Calculated properties

Task: estimate the rVV10 result for Li2TiCl6 (lithium titanium chloride) [R-3] (with the lattice vectors of Li2HfCl6) (remark: without LO-TO splitting).
Answer: top optical phonon 351 cm⁻¹

Q: What does DFT-PBEsol give for the Sr-Ru-Ga compound SrRu2Ga3 [P6/mmm] (remark: without LO-TO splitting)?
A: The top optical phonon is 252 cm⁻¹.

Q: What does DFT-PBEsol give for Nb2GaC [R3m] (remark: without LO-TO splitting)?
A: The top optical phonon is 654 cm⁻¹.

Q: What does DFT-r2SCAN give for Pd3PtAg2S6 (palladium platinum silver sulfide) [P-3m1] (at a pressure of 4 GPa) (remark: without LO-TO splitting)?
A: The top optical phonon is 353 cm⁻¹.

Task: estimate the rVV10 result for Cd2MnI5Cl [Cm] (+1.5% uniaxial strain parallel to [100]) (remark: without LO-TO splitting).
Answer: top optical phonon 187 cm⁻¹

Task: estimate the PET-OMAD-S (machine-learned potential) result for MgCd2S2Se [Imm2] (remark: without LO-TO splitting).
Answer: top optical phonon 331 cm⁻¹

Q: What does DFT-PBEsol give for La2MgZnN [P4/mmm] (remark: without LO-TO splitting)?
A: The top optical phonon is 536 cm⁻¹.

Q: What does DFT-PBEsol give for Sr2IrAuC (strontium iridium gold carbide) [P4/mmm] (remark: without LO-TO splitting)?
A: The top optical phonon is 780 cm⁻¹.